* monoclinic hafnium(IV) oxide [P2_1/c], (001) plane strained biaxially by +1.5%: GGA-PBEsol strain-induced change in total energy 6.543 meV atom⁻¹, mean in-plane normal stress in the tension-positive convention 6.349 GPa
* tetragonal Ga3AsSb2 [I-4m2], uniaxially strained by +2.4% along [001]: r²SCAN strain-induced change in total energy 3.277 meV atom⁻¹, σ (uniaxial, tension positive) 1.706 GPa
* lithium calcium aluminium fluoride (LiCAF), (0001) plane strained biaxially by -0.75%: PET-OMat-S (machine-learned potential) strain-induced change in total energy 0.448 meV atom⁻¹, mean in-plane normal stress in the tension-positive convention -0.810 GPa
* tetragonal Ta4VC5 [I4/mmm], uniaxially strained by +1% along [100]: PET-OMAD-S (machine-learned potential) strain-induced change in total energy 1.134 meV atom⁻¹, σ (uniaxial, tension positive) 3.555 GPa